Simulation summary

According to PBEsol, rhombohedral La4In3 (space group R-3) (wavelength: 350, thickness: 10) has a yellowness b* of 3, a chroma C* of 3, a share of sunlight that a flat surface absorbs of 36 %, a transmittance of daylight through a film 10 nm thick of 22 %, a width of the hyperbolic range of photon energy of 0.00 eV and a contrast of the reflectance between polarisations at 350 nm of 3 points.
According to r2SCAN, ScWMoB6 (space group Pbam) has a density of 7.62 g/cm³, an energy above competing phases of 115 meV/atom, a cohesive energy of 6.61 eV/atom and a states at Fermi level of 0.33 per eV per atom.
According to r²SCAN+rVV10, rhombohedral KScS2(10-14) (space group R-3m) has a surface energy of 0.50 J/m2.
According to r²SCAN+rVV10, Rb5PdO2Te (space group P4/mmm) has a bulk modulus of 24 GPa.
According to HSE06, tetragonal Be5PtTe6 (space group P42/mmc) (temperature: 300) has a lattice thermal conductivity along c at 300 K by the Boltzmann equation in HSE06 of 9.63 W/(m K).
At the r2SCAN level, orthorhombic AgHgAl2SbTe3 (space group Pmm2) shows a theoretical band gap of 0.43 eV.
At the r²SCANh level, monoclinic Tl4ZrTi2O8 (space group C2/m) (remark: without LO-TO splitting) shows a highest zone-center phonon of 649 cm-1.
At the AMSET without the carriers' screening of phonons (r²SCAN's bands fitted to HSE06's, with spin-orbit coupling) level, sulvanite-type Cu3NbTe4 (temperature: 600, bands: hse06, carriers: electrons, doping: 19) shows a share of polar phonons in the pure crystal's scattering of electrons at 600 K of 78 %, a rate at which polar phonons scatter electrons in the pure crystal at 600 K of 23.7 per ps, a conductivity with 10¹⁹ electrons per cm³ at 600 K by AMSET of 45 S/cm and a Seebeck coefficient with 10¹⁹ electrons per cm³ at 600 K by AMSET of -504 μV/K.
According to HSE06 with spin-orbit coupling, SiTe (space group Cmc21) has a theoretical band gap of 0.91 eV. In experiments on SiTe (amorphous), the optical gap is 1.24 eV (mobility edge to mobility edge transition, pump-probe reflectivity).
According to r²SCAN+rVV10, cubic CaPt3S4 (space group Pm-3n) has a formation energy of -0.95 eV/atom.
At the r²SCAN+U level, orthorhombic copper(II) tantalate (space group Pbcn) shows a density of 8.51 g/cm³ and an energy above competing phases of 18 meV/atom.
According to r2SCAN, LaRh3O6 (space group C2/m) (temperature: 300) has a lattice thermal conductivity along c at 300 K by the Boltzmann equation in r2SCAN of 9.58 W/(m K).
At the Meep, on r²SCAN+rVV10 level, trigonal Ge3Se2S (space group P-3m1) shows a wire-grid extinction ratio at 365 nm of 45.0 dB and a wire-grid transmittance at 365 nm of 61 %.
At the r²SCAN+rVV10 level, rhombohedral AgScSe2 (space group R3m) shows a magnetic moment of 0.00 μB/atom.
According to PBEsol, Pt2CuAl4 (space group R-3m) has a formation energy of -0.77 eV/atom.
At the HSE06 level, orthorhombic titanium orthosilicate (space group Cmmm) (temperature: 300, grain: 20) shows a lattice thermal conductivity in its best direction at 300 K by the Boltzmann equation in HSE06 of 36.03 W/(m K), a mean lattice thermal conductivity with one isotope of each element at 300 K by the Boltzmann equation in HSE06 of 26.88 W/(m K), a share of the heat-carrying phonons' scattering that is by four-phonon collisions at 300 K by the Boltzmann equation in HSE06 of 5.7 %, a free path beyond which half of the heat is carried at 300 K by the Boltzmann equation in HSE06 of 36.1 nm, a lattice thermal conductivity along a at 300 K by the Boltzmann equation in HSE06 of 20.52 W/(m K) and a lattice thermal conductivity along b at 300 K by the Boltzmann equation in HSE06 of 23.39 W/(m K).
According to r²SCAN+rVV10, triclinic Sn(C2H6)(HF)2F2·2H2O (space group P1) has a magnetic moment of 0.00 μB/atom.
According to r2SCAN, tetragonal Mo4ReSi3(321) (space group I4/mcm) has a work function of 4.47 eV.
At the r²SCAN+rVV10 level, rhombohedral WBSe3 (space group R-3m) shows a density of 7.60 g/cm³, an energy above competing phases of 6 meV/atom and a cohesive energy of 5.02 eV/atom.
At the r2SCAN level, BaCuAg (space group P-6m2) (spin-orbit: if heavy) shows a phonon-limited resistivity at 300 K along the best direction in r2SCAN, with any correction for spin-orbit coupling of 12.84 μΩ cm, a ratio of the highest to the lowest resistivity by direction in r2SCAN, with any correction for spin-orbit coupling of 1.68, a phonon-limited resistivity at 77 K by Ziman's formula in r2SCAN, with any correction for spin-orbit coupling of 3.17 μΩ cm, a rise of the phonon-limited resistivity with temperature at 300 K in r2SCAN, with any correction for spin-orbit coupling of 0.343 % per K, a Drude lifetime of the electrons at 300 K in r2SCAN, with any correction for spin-orbit coupling of 19.6 fs and a plasma energy in r2SCAN, with any correction for spin-orbit coupling of 4.10 eV.
At the phonons alone in r²SCAN, at 300 K level, rhombohedral NaY4BiTe4 (space group R-3m) shows a mean free path of electrons at 300 K in r2SCAN of 5.0 nm.
According to r2SCAN, the (010) surface of Sr2ZrO4 (space group Pbca) has a surface energy of 1.01 J/m2.
At the r2SCAN level, cubic YMnCo4(331) (space group F-43m) shows a surface energy of 1.97 J/m2.
According to r2SCAN, tetragonal VAg4Au4 (space group I4/mmm) has a formation energy of -0.03 eV/atom.